HSE gives a neutral I vacancy (V<sub>I</sub>) in EuBrI (Pnma) (24-atom cell, chemical potentials of the pure elements) (remark: doubtful: it includes the strain energy of another functional's geometry) a formation energy of 3.39 eV.

r2SCAN+rVV10 predicts that a neutral S vacancy (V<sub>S</sub>) (site 7 of 7) in MgZn<sub>7</sub>S<sub>7</sub>Se (P3m1) (48-atom cell, chemical potentials of the pure elements) has a formation energy of 4.34 eV.

r²SCAN predicts that a neutral Pt vacancy (V<sub>Pt</sub>) (site 1 of 3) in Sr<sub>2</sub>Pt<sub>4</sub>Zn<sub>3</sub>Ga (P-4m2) (30-atom cell, chemical potentials of the pure elements) has a formation energy of 1.56 eV.

HSE gives a neutral Ti vacancy (V<sub>Ti</sub>) in Ti<sub>2</sub>SiN (P6<sub>3</sub>/mmc) (32-atom cell, chemical potentials of the pure elements) (remark: doubtful: it includes the strain energy of another functional's geometry) a formation energy of 3.07 eV.

GGA-PBEsol predicts that a neutral V interstitial in Mg2VIn3S8 (R-3m) (28-atom cell, from the pure elements) (remark: doubtful) has a formation energy of 0.45 eV.

r2SCAN+D3(BJ) predicts that a neutral Ir vacancy in Hf3Ir2Au3 (P-62m) (24-atom cell, from the pure elements) (remark: doubtful) has a formation energy of 2.11 eV.

r2SCAN+D3(BJ)-ATM+SOC predicts that a neutral Ag vacancy (next to 6 Ag, 2 Au and 4 Pt) in PtAuAg2 (Pmm2) (32-atom cell, from the pure elements) (remark: doubtful: it includes the strain energy of another functional's geometry) has a formation energy of 1.24 eV.

HSE predicts that a neutral I vacancy (V<sub>I</sub>) (5-fold site) in Li<sub>2</sub>SnI<sub>4</sub> (P-1) (35-atom cell, chemical potentials of the pure elements) (remark: doubtful: it includes the strain energy of another functional's geometry) has a formation energy of 2.08 eV.

GGA-PBEsol gives a neutral O vacancy (V<sub>O</sub>) (site 1 of 4) in AlSeO<sub>4</sub>F (P-1) (28-atom cell, chemical potentials of the pure elements) a formation energy of 1.07 eV.

DFT-LDA predicts that a neutral Se vacancy (V<sub>Se</sub>) (site 3 of 3) in Mo<sub>2</sub>Se<sub>3</sub>Te (R3m) (24-atom cell, chemical potentials of the pure elements) (remark: doubtful: it includes the strain energy of another functional's geometry) has a formation energy of 3.58 eV.

rMS-RPBEl predicts that a neutral Ga-on-Sc antisite defect (Ga<sub>Sc</sub>) in Sc<sub>2</sub>In<sub>3</sub>GaN<sub>6</sub> (C2/m) (36-atom cell, chemical potentials of the pure elements) (remark: doubtful: it includes the strain energy of another functional's geometry) has a formation energy of 3.75 eV.

PET-OMat-S (machine-learned potential) gives a neutral Mo vacancy (site 2 of 4) in Mo15Co (Pm-3m) (32-atom cell, Mo-rich) a formation energy of 2.89 eV.

GGA-PBEsol predicts that a neutral Ni vacancy (V<sub>Ni</sub>) (site 1 of 2) in MnNi<sub>6</sub>Zn (P4/mmm) (32-atom cell, chemical potentials of the pure elements) has a formation energy of 1.74 eV.

r²SCAN predicts that a neutral Y vacancy (V<sub>Y</sub>) in Mg<sub>3</sub>Y<sub>3</sub>CuZnAl (P-6) (27-atom cell, chemical potentials of the pure elements) has a formation energy of 2.81 eV.

SevenNet-l3i5 (machine-learned potential) predicts that a neutral Sr vacancy (5-fold site) in Sr2ScO3F (P4/nmm) (28-atom cell, from the pure elements) has a formation energy of 7.77 eV.

HSE gives a neutral Hg vacancy in CdHgSTe (I212121) (32-atom cell, from the pure elements) (remark: doubtful: it includes the strain energy of another functional's geometry) a formation energy of 2.72 eV.

DFT-LDA predicts that a neutral Au vacancy in Ca3Pd2Au (Cmmm) (24-atom cell, from the pure elements) (remark: doubtful: it includes the strain energy of another functional's geometry) has a formation energy of 1.66 eV.

GGA-PBEsol predicts that a neutral O vacancy (V<sub>O</sub>) (3-fold site) in LiMnPO<sub>4</sub> (Cmcm) (28-atom cell, chemical potentials of the pure elements) (remark: not the ground state) has a formation energy of 4.60 eV.

r2SCAN+rVV10 gives a neutral Si vacancy (next to 2 Hf, 6 Ni and 1 Ti) in Hf2TiNi4Si4 (Immm) (33-atom cell, from the pure elements) a formation energy of 3.83 eV.

GGA-PBEsol predicts that a neutral H interstitial in Ag2Te2Se (P-1) (30-atom cell, from the pure elements) has a formation energy of 0.40 eV.

r2SCAN+D3(BJ) gives a neutral O vacancy (next to 1 Ge and 2 Hf) in Hf2SnGeO8 (P2/m) (24-atom cell, from the pure elements) a formation energy of 5.43 eV.

vdW-DF2 gives the neutral H interstitial (H<sub>i</sub>) in Ba<sub>4</sub>SeTe<sub>3</sub> (Cmmm) (32-atom cell, chemical potentials of the pure elements) (remark: doubtful: it includes the strain energy of another functional's geometry) a formation energy of 1.51 eV.

GGA-PBEsol gives a neutral Si vacancy (V<sub>Si</sub>) (site 4 of 4) in TiNi<sub>3</sub>Si<sub>4</sub> (Pm) (32-atom cell, chemical potentials of the pure elements) a formation energy of 1.72 eV.

HSE predicts that a neutral S vacancy (site 1 of 2) in Cd4SSe3 (P3m1) (48-atom cell, from the pure elements) has a formation energy of 3.16 eV.

HSE gives the neutral N interstitial (N<sub>i</sub>) in Ba<sub>2</sub>MgAg<sub>3</sub>Sn<sub>4</sub> (P-4m2) (30-atom cell, chemical potentials of the pure elements) (remark: doubtful: it includes the strain energy of another functional's geometry) a formation energy of 1.21 eV.

r²SCAN predicts that a neutral Te vacancy (V<sub>Te</sub>) in Pd<sub>2</sub>NiTe<sub>6</sub> (P-31m) (27-atom cell, chemical potentials of the pure elements) has a formation energy of 1.20 eV.

WC predicts that a neutral Pd vacancy (V<sub>Pd</sub>) in PdAgS<sub>4</sub> (P2/c) (24-atom cell, chemical potentials of the pure elements) (remark: doubtful: it includes the strain energy of another functional's geometry) has a formation energy of 2.02 eV.

OFR2 gives a neutral Cd-on-Te antisite (next to 2 Cd and 4 Mg) in MgCdTe2 (C2/m) (48-atom cell, from the pure elements) (remark: doubtful: it includes the strain energy of another functional's geometry) a formation energy of 1.36 eV.

r²SCAN gives a neutral Co vacancy (V<sub>Co</sub>) (next to 7 Co, 1 Cu and 4 Ni) in Co<sub>6</sub>Ni<sub>3</sub>Cu (Amm2) (30-atom cell, chemical potentials of the pure elements) a formation energy of 1.73 eV.

PBEsol+D3(BJ) gives a neutral Si-on-Te antisite defect (Si<sub>Te</sub>) in La<sub>5</sub>Si<sub>2</sub>Te (Fmmm) (32-atom cell, chemical potentials of the pure elements) (remark: doubtful: it includes the strain energy of another functional's geometry) a formation energy of 1.57 eV.

GGA-PBEsol gives a neutral Pt-on-Ag antisite defect (Pt<sub>Ag</sub>) (next to 4 Ag and 8 Pt) in Pt<sub>5</sub>Ag<sub>3</sub> (Cmmm) (32-atom supercell, Pt-rich conditions) a formation energy of 0.03 eV.

GGA-PBEsol gives a neutral Tl-on-Br antisite defect (Tl<sub>Br</sub>) (next to 1 In, 2 Rb and 3 Tl) in RbTl<sub>2</sub>InBr<sub>4</sub> (P2/m) (32-atom cell, chemical potentials of the pure elements) a formation energy of 4.08 eV.